Computed values

Within LDA, the (010) surface of GeSi3C3Sn (space group Amm2) (17.2 Å film) is found to have a work function of 5.06 eV.
Within r²SCAN+D3(BJ), a neutral missing N atom in Ti3GeN (space group Cmcm) (relative to the pure elements, supercell of 30 atoms) is found to have a formation energy of 4.80 eV.
The (110) surface of Pt4Ni (space group I4/m) (4.3 Å film) was studied in LDA (remark: doubtful: it includes the strain energy of another functional's geometry), where its surface energy equals 2.99 J/m².
Within HSE06, a substitutional Zr impurity at the Ti site (site 3 of 4) in WTi2C2Si (space group P3m1) (1 of 16 replaced) (remark: doubtful: the cells may differ in a second way, such as a distortion that only some of them made, so their differences needn't come from the stated change) is found to have a substitution energy of 0.29 eV.
Within PBEsol, a (111)-oriented Tl2ReCl6 surface (space group Fm-3m) (d_slab = 11.2 Å) (remark: not the ground state) is found to have a surface energy of 0.05 J/m².
A substitutional F impurity at the P site in chalcopyrite ZnSnP2 (1 of 16 replaced) was studied in r2SCAN, where its lattice constant c equals 11.12 Å, its mean distance from the doped site to its 4 nearest neighbours equals 2.504 Å and its change in volume per atom equals -1.585 %.
Within r2SCAN, Co2Cu4AgAl (space group Pmm2) (remark: doubtful: the cell and its end members may not have kept one structure) is found to have an energy of mixing from Co2Cu5Al and Co2Ag5Al in the Pmm2 structure of 32.70 meV/atom.
A neutral missing Ir atom (site 1 of 2) in Ti6Ir7Al16 (space group Fm-3m) (relative to the pure elements, supercell of 29 atoms) was studied in HSE06 (remark: doubtful: it includes the strain energy of another functional's geometry), where its formation energy equals 3.06 eV.
a (110)-oriented Ca2PtAu surface (space group P4/mmm) (d_slab = 5.0 Å) was studied in r2SCAN (remark: doubtful), where its density of states within about 0.2 eV of the Fermi level equals 0.373 states/eV per atom.
Within HSE06, Hf3Zr3Zn2O2 (space group Cm) is found to have a volume of 16.6 Å³ per atom.
A substitutional Pb impurity at the Sr site in cubic perovskite SrSiO3 (1 of 8 replaced) was studied in PBEsol+SOC, where its computed widest gap near the Fermi level equals 2.872 eV and its computed gap between filled and empty levels equals 2.872 eV.
Within LDA, Al substituting for Ge in Y5Ge3 (space group P63/mcm) (1 in 12) is found to have a density of states within about 0.4 eV of the Fermi level of 0.676 states/eV per atom.
a (101)-oriented La5Ga4Al surface (space group P4/mmm) (d_slab = 10.9 Å) was studied in r²SCAN+SOC, where its density of states within about 0.2 eV of the Fermi level equals 0.694 states/eV per atom.
Within HSE06, Sc6PdSi2 (space group P31m) (remark: doubtful: the cell's symmetry or starting geometry may have kept it from a lower structure) is found to have a density of states within about 0.4 eV of the Fermi level of 0.894 states/eV per atom.
a (10-10)-oriented MoCo5 surface (space group P-62m) (d_slab = 15.1 Å) was studied in HSE06 (remark: doubtful), where its work function equals 4.53 eV.
a (110)-oriented NiB surface (space group Pnma) (d_slab = 7.8 Å) was studied in PET-OMat-S (machine-learned potential), where its surface energy equals 1.95 J/m².